- scandium indium gallium nitride Sc3InGa2N6 in P3m1, no. 156, neutral Sc antisite on the In site, 48-atom host supercell, chemical potentials taken from the elemental phases: GGA-PBEsol defect formation energy -4.47 eV
- lead tin selenide Pb5Sn3Se8 in P2/m, no. 10, neutral Se vacancy (site 3 of 5), 32-atom host supercell, chemical potentials taken from the elemental phases: GGA-PBEsol (remark: doubtful) defect formation energy 2.24 eV
- ordered Ge0.5Si0.5O2 in C2221, no. 20, neutral O vacancy (site 1 of 2), 24-atom host supercell, chemical potentials taken from the elemental phases: PBE+D3(BJ) (remark: doubtful: it includes the strain energy of another functional's geometry) defect formation energy 3.78 eV
- sillimanite (Al2SiO5) in Pnma, no. 62, neutral Al vacancy (4-fold site), 32-atom host supercell, chemical potentials taken from the elemental phases: PET-OMat-S (machine-learned potential) defect formation energy 12.43 eV
- Cu2Al3 in P-3m1, neutral Cu vacancy, 30-atom cell, Cu-rich: MACE-MPA-0 (machine-learned potential) defect formation energy 0.68 eV
- rock-salt TaC in Fm-3m, neutral O interstitial, 32-atom cell, Ta-rich: GGA-PBEsol (remark: doubtful) defect formation energy 2.25 eV
- cesium rubidium chloride Cs5RbCl6 in P-3m1, no. 164, neutral Cs vacancy (site 1 of 3), 36-atom host supercell, chemical potentials taken from the elemental phases: GGA-PBEsol defect formation energy 5.30 eV
- intermetallic Ru2Pt2NiAl5 in P4mm, no. 99, neutral Pt vacancy (next to 8 Al, 5 Pt and 1 Ru), 40-atom host supercell, chemical potentials taken from the elemental phases: GGA-PBEsol (remark: doubtful: it includes the strain energy of another functional's geometry) defect formation energy 1.98 eV
- GaBP2 in R3m, no. 160, neutral P antisite on the Ga site, 28-atom host supercell, chemical potentials taken from the elemental phases: GGA-PBEsol defect formation energy 1.29 eV
- B2NP in R3m, no. 160, neutral B vacancy (next to 3 N and 1 P), 28-atom host supercell, chemical potentials taken from the elemental phases: PET-OMat-S (machine-learned potential) defect formation energy 1.17 eV
- TiMo3CN3 in P3m1, neutral Mo vacancy (site 3 of 3), 32-atom cell, from the pure elements: GGA-PBEsol defect formation energy 2.68 eV
- Ge7Si5 in R3, no. 146, neutral Si vacancy (site 3 of 5), Ge-rich environment, 24 atoms per supercell: PET-OMAD-S (machine-learned potential) defect formation energy 2.62 eV
- Sc5Al3N8 in P-6m2, neutral N vacancy (site 4 of 5), 48-atom cell, from the pure elements: r²SCAN defect formation energy 4.04 eV
- GeSi11 in Cm, no. 8, neutral Si vacancy (site 1 of 11), Ge-rich environment, 36 atoms per supercell: DFT-LDA (remark: doubtful: it includes the strain energy of another functional's geometry) defect formation energy 3.38 eV
- titanium disulfide (TiS2) in P-3m1, no. 164, neutral S vacancy, S-rich environment, 27 atoms per supercell: PET-OMat-S (machine-learned potential) (remark: doubtful: it includes the strain energy of another functional's geometry) defect formation energy 1.46 eV
- Cu3Sn in P63/mmc, neutral Cu vacancy, 24-atom cell, Cu-rich: GGA-PBEsol defect formation energy 0.48 eV